Calculated properties

Calculations on gaseous BH(iPr)2⁺ (doublet, cation of: diisopropylborane) with ωB97X-D3(BJ) yield a zero point energy (ZPE) of 5.363 eV.
Calculations on N on O's site near the interface of amorphous Al2O3 on amorphous InGaZn4O7 (0.3 Å into the amorphous Al2O3 from interface 1, at a site bonded to 1 Al + 1 Ga + 2 Zn) with TASK (remark: one site in one model; includes a wider rearrangement of the stack; not converged with the cell's size; an unsure charge correction; the same calculation in HSE06 missed its lab check) yield an effective correlation energy U_eff at charge state +4 of 0.33 eV.
With BEEF-vdW on rescaled rev-vdW-DF2 geometries, we obtain for O migration (inward) at NbSi2(10-12) (Si termination) (1.0 oxygen atoms nm⁻², surface to subsurface (depth ≤ 2.15 Å), most stable site in each region) (remark: not checked against measurements; the saddle leads to a state with a displaced host atom) an overall ΔE‡ (no ZPE correction) of 2.19 eV.
With r2SCAN+rVV10, we obtain for an As atom with a dangling bond and two back bonds to Ga near the boundary between Al2O3 and As-terminated (001) GaAs (0.7 Å into the GaAs from interface 1, the upper As-terminated (001) face of GaAs against Al2O3, total charge 0, reaction: among the atoms of As-H + HF, a step that breaks As-H and F-H and forms As-As and H-H) (remark: one path at one site in one model; the start was held apart, and is no minimum; not checked against measurements) a reactant-state energy measured from the neutral passivated site and a gas-phase HF molecule at infinite separation of -0.46 eV.
With RPBE, we obtain for B diffusion along the coincidence interface of Ir(111) with Si-terminated 3C-SiC(111) (matched at 4:3 surface cells, rotated by 30°, SiC strained by 1.9% and 1.9%) (remark: the same calculation in r2SCAN missed its lab check; an idealized interface) an energy difference between substitutional B and the most stable state of B there of 1.12 eV and an energy of the B interstitial relative to the lowest-energy B configuration there of 0.00 eV.
Calculations on Au on C's site in WC [P-6m2] with r2SCAN (remark: not checked against measurements) yield a dissolution energy of Au with bulk Au and diamond as reference states of 9.97 eV.
Calculations on RhCl on the Al/Rh-terminated (110) surface of RhAl at an initial CH coverage of 7.9 nm⁻² (surface cell area 1.01 nm²) with r2SCAN+rVV10//rev-vdW-DF2 (remark: the same calculation in rev-vdW-DF2 missed its lab check on clean surfaces; the surface itself rearranges; the search may have missed a lower arrangement of the layer) yield an energy of formation from Rh(s), HCl(g) and H2(g) of -1.32 eV and a change in adsorbate binding energy from the clean surface (positive = weakened, negative = strengthened) of -1.07 eV.
With r2SCAN+rVV10//rev-vdW-DF2, we obtain for the reaction 5 Mo(CO)6(g) + 3 SiHCl3(g) + 3 H2(g) → Mo5Si3(s) + 30 CO(g) + 9 HCl(g) (remark: this method missed its lab check, putting depositions too far uphill) a ΔE_rxn (electronic) of 30.08 eV, a Gibbs free energy of reaction at 200 °C and 1 bar partial pressure of each gas of 9.31 eV, a Gibbs free energy of reaction at 300 °C and 1 bar partial pressure of each gas of 5.34 eV and a Gibbs free energy of reaction at 400 °C and 1 bar partial pressure of each gas of 1.42 eV.
Calculations on polar orthorhombic (Pca21) Hf0.5Zr0.5O2 with Ba on 3.12% of the cation sites and Ta on 6.25% of the cation sites (stress-free, one quasi-random Zr15Hf14Ta2BaO64 cell) with PBEsol yield an average low-frequency dielectric constant at constant strain of 25.9, an ε11^S (static, a = long axis) of 22.7, a constant-strain static dielectric constant, b-axis component of 29.0 and a static relative permittivity εr along the polar c-axis at constant strain of 25.8.
With DD-r2SCAN, we obtain for N on O's site in rutile GeO2 [P42/mnm] (net spin 0 μB at charge +3 and 1 μB at charge +2) (remark: it has rearranged away from the named sites; one charge is never the lowest (negative U); the same atoms are lower as another defect; a lower electronic state was found; one vibration describes it poorly; the carrier changes its orbital on the way; such barriers missed their lab check, and real ones can be far lower) a classical barrier to hole trapping by the defect in charge state +2, from configuration-coordinate curves of 0.47 eV.
With ωB97M-V//r2SCAN+rVV10, we obtain for the ligand transfer F* + GeCl4 → Cl* + GeFCl3, which hands Cl to a top Sc atom (originally bonded to 5 F) on ScF3(100), fivefold site (1.62 nm² surface cell) (remark: r2SCAN+rVV10 missed its lab check on barriers) an intrinsic activation energy (relative to the adsorbed reactant) of 0.56 eV, a transition state energy with respect to the separated reactants of -0.28 eV, an ETS − E_products(ads) of 0.25 eV and an overall barrier including desorption (largest rise from any state to a later one) of 0.92 eV.
With optB88-vdW//rev-vdW-DF2, we obtain for the reaction CoCp2(g) → Co(s) + 5/3 C6H6(g) (remark: this method missed its lab check, putting depositions too far uphill) a ΔE_rxn (electronic) of -1.88 eV, a Gibbs free energy of reaction at 200 °C and 1 bar partial pressure of each gas of -2.15 eV, a Gibbs free energy of reaction at 300 °C and 1 bar partial pressure of each gas of -2.21 eV and a Gibbs free energy of reaction at 400 °C and 1 bar partial pressure of each gas of -2.27 eV.
Calculations on a C atom (bonded to H, O and 2 C) of intact adsorbed AlMe2(OiPr) on NH-terminated TiN(111) (1 ML of NH on the sites of the next N layer) (at a coverage of 1.08/nm²) with PBEsol ΔSCF on r2SCAN+rVV10 geometries (remark: its lab check passed, but had no case like this; an idealized termination; the hole is probably overscreened in this small cell) yield a C 1s core-level binding energy relative to EF (calibrated against one experimental peak) of 287.12 eV.
With r2SCAN molecular dynamics, we obtain for one impact of a neutral 25 eV H atom on rearranged amorphous Al2O3 with F (normal incidence, b(F) = 1.32 Å and b(Al) = 1.45 Å, with F 0.7 Å above and Al 0.5 Å below the top, Ts = 0 K) (remark: one trajectory, not a mean; a learned potential made the glass) a maximum recoil energy of any F target atom of 0.03 eV.
Calculations on one fluorine atom on free-standing monolayer hexagonal BN with a four-atom pore made by removing one N and its three neighbours with HSE06-D3(BJ) on r2SCAN+rVV10 geometries (remark: r2SCAN+rVV10 missed the one such barrier measured; bonds of the sheet break open; a lower site may be missing; only between two bound sites, not for getting free; leaving the opening costs more; partly strain, at r2SCAN+rVV10's lattice constant) yield a penetration barrier through the sheet from the landing site of 0.66 eV.
Calculations on a Li_Ga-In_Ga pair in wurtzite GaN (charge -1, spin 1/2, about Cs symmetry, nucleus: Ga with 4 N at 1.88 to 1.97 Å, 3.85 Å from the atom with the most spin, mean of 2 alike) with PBEsol on HSE06 geometries yield a ⁶⁹Ga quadrupolar coupling constant CQ of -18.7 MHz and a local spin population from Voronoi analysis of 0.000 electrons.
Calculations on hafnium diffusion along the Σ11 (113)[1-10] symmetric tilt grain boundary in face-centered cubic iridium with RPBE (remark: the same calculation in r2SCAN missed its lab check) yield a segregation energy relative to the most stable site in bulk Ir (negative = favourable) of -0.32 eV.
With HSE06, we obtain for Au_Si in zinc blende Si0.5Ge0.5 [No. 216] (an ordered alloy, charge 0, spin 1/2, about Cs symmetry, nucleus: Si with 4 Ge at 2.38 to 2.41 Å, 2.38 Å from the atom with the most spin, mean of 2 alike) (remark: not the lowest state that a search found; the ground state is unsure; sensitive to the k-mesh) a local spin population from Voronoi analysis of 0.039 electrons, a l = 0 projected spin population in the atom's PAW sphere of 0.002 electrons, a local p-channel spin population (PAW-sphere projection) of 0.011 electrons and a d-orbital spin population in the atom's PAW sphere of 0.003 electrons.
Calculations on Zr on Zn's site in zinc-blende ZnS [F-43m] (with the pure elements as reservoirs) with rev-vdW-DF2 with HSE06 band edges (remark: not checked against measurements) yield a ΔHf (EF = E_VBM + Eg/2) of 0.21 eV and an equilibrium charge state for a mid-gap Fermi level of 2 e.
Calculations on a near-interface V_In in a pseudomorphic In0.5Ga0.5As/InP(001) heterostructure (2.2 Å deep in In0.5Ga0.5As, measured from interface 1, 4-fold coordinated by As) with HSE06 (remark: one site in one model; a metastable level; a broken-symmetry spin state; this method missed its lab check) yield an ε_vert(-1→-2) − E_VBM(In0.5Ga0.5As) of 0.51 eV, an ionic relaxation energy in charge state -2 after a vertical transition from charge state -1 of 0.16 eV, an ε_vert(-2→-1) − E_VBM(In0.5Ga0.5As) of 0.22 eV, an ionic relaxation energy in charge state -1 after a vertical transition from charge state -2 of 0.13 eV and a configuration-coordinate difference ΔQ between the -1 and -2 charge states of 3.1 amu^½ Å.
With RPBE//r2SCAN+rVV10, we obtain for the etch step (*C)2(*CH)CH + H2O(g) → (*C)2(*CH)C(OH) + H2(g) (H2O replacing H) on diamond(100)-(2×1), with one H on each dimer atom (1.01 nm² cell) (remark: r2SCAN+rVV10 missed its lab check on barriers) an energy barrier from the adsorbed reactants to the transition state of 4.35 eV, a TS energy relative to isolated reactants of 4.41 eV, a transition-state energy relative to the adsorbed products of 3.33 eV and an overall energy barrier (largest increase from any state to a subsequent one, including desorption) of 4.41 eV.
Calculations on Na on Zr's site in HfZrO4 [P21] (an ordered alloy, in the growth that favours it most, with chemical potentials relative to the elements of -2.29 eV for Na and -9.04 eV for Zr) with r2SCAN with HSE06 band edges (remark: not checked against measurements) yield an energy of formation for net charge +1 with the electron chemical potential at the VBM of 3.79 eV.
With r2SCAN, we obtain for F_i in cubic Pd [No. 225] (most favorable site, F 4-fold coordinated to Pd, μ_F referenced to HF consumed and H2 formed) (remark: not checked against measurements; run without spin, though r2SCAN would give the crystal moments) a solution energy without ZPE correction of 3.77 eV and an E_sol (with ZPE) of 3.72 eV.
With r2SCAN, we obtain for a Ga atom (with a share of the trapped electrons; neighbours O at 1.87, 1.94 and 1.98 Å; nearest metal In at 2.69 Å; 2.42 Å from the defect) at interstitial H (charge -1; as a hydroxyl; nearest metals Ga at 2.4 Å, Ga at 2.7 Å, Ga at 2.7 Å, Zn at 2.7 Å and Zn at 2.7 Å) in amorphous multicomponent oxide with In, Ga and Zn cations in a mole ratio of 1:3:2 (remark: a learned potential made the glass; metals trap two of the electrons, and in HSE06 such forms are almost never as stable as charge +1; includes a lasting rearrangement of the glass) an increase in s-electron count within the atomic sphere relative to the same atom without the defect of 0.11.